Calculated properties

r2SCAN+rVV10 run on polar orthorhombic (Pca21) Hf0.5Zr0.5O2 with Ba on 3.12% of the cation sites and compensating vacancies on 1.56% of the O sites, (001) film at 0% biaxial strain, one quasi-random Zr16Hf15BaO63 cell, single domain, axis 1 the long one and 3 along the polarization as counted from fluorite (remark: not checked against measurements) finished: piezoelectric modulus e33 = -1.51 C/m2, piezoelectric modulus e31 = -1.58 C/m2, piezoelectric modulus e32 = -1.79 C/m2, piezoelectric modulus e15 = -0.25 C/m2, piezoelectric modulus e24 = 0.60 C/m2